Crystal  Symmetry  Theory  Cr-projected spin moment magnitude from a calculation with spin-orbit coupling [μ_B]  U-projected spin moment magnitude from a calculation with spin-orbit coupling [μ_B]  V-projected spin moment magnitude from a calculation with spin-orbit coupling [μ_B]  net spin magnetic moment including spin–orbit interaction [μB per formula unit]
Cr2 O8 U1 V1  Cmmm, No. 65  r2SCAN+U  2.41  0.18  0.92  6.99